DFT results

At the r²SCAN level, Ca$_{5}$Pt$_{4}$Ag in P4/mmm, #123 shows a formation energy of -0.82 eV per atom. According to r²SCAN+U, GdNpO$_{4}$ in P4/mmm, #123 has a formation energy of -3.54 eV per atom. At the r²SCAN level, SrRh$_{2}$Ga in R-3m, #166 shows a formation energy of -0.59 eV per atom. At the r²SCAN level, V$_{2}$IrB$_{2}$ in Pnnm, #58 shows a formation energy of -0.75 eV per atom. According to r²SCAN, Mn$_{3}$Fe$_{2}$Si$_{3}$ in P6$_{3}$/mcm, #193 has a formation energy of -0.37 eV per atom. At the r²SCAN level, zircon-type PaSiO$_{4}$ shows a formation energy of -3.41 eV per atom. According to r²SCAN, Mg$_{4}$Ag$_{3}$Sn in R-3m, #166 has a formation energy of -0.17 eV per atom. At the r²SCAN+rVV10 level, K$_{3}$TeS$_{2}$ in P-62m, #189 shows a formation energy of -1.05 eV per atom. According to r²SCAN+U+rVV10, CsKTi$_{2}$Br$_{8}$ in P-1, #2 has a formation energy of -1.56 eV per atom. According to r²SCAN+rVV10, CsBr$_{4}$ in P2$_{1}$/c, #14 has a formation energy of -0.89 eV per atom. At the r²SCAN level, CaAu$_{4}$Si in Cmcm, #63 shows a formation energy of -0.39 eV per atom. At the r²SCAN level, γ-MgAgSb shows a formation energy of -0.25 eV per atom. At the r²SCAN level, Ti$_{5}$Nb$_{5}$Ge$_{6}$ in Amm2, #38 shows a formation energy of -0.63 eV per atom. According to r²SCAN, Sc$_{4}$Ag$_{3}$Al in P4/mmm, #123 has a formation energy of -0.32 eV per atom. At the r²SCAN level, Eu2GeS4 in P21/m shows a formation energy of -1.59 eV per atom. According to r²SCAN, Na2Ca3PuS6 in C2/m has a formation energy of -2.06 eV per atom.